Calculated properties

| Compound | Space group | Case | Functional | DOS within ~0.4 eV of EF [states/eV per atom] |
|---|---|---|---|---|
| Hf2 Mo1 Pd1 | P4/mmm, #123 | tungsten substitutional on molybdenum, 1 in 8 | MGGAC | 0.644 |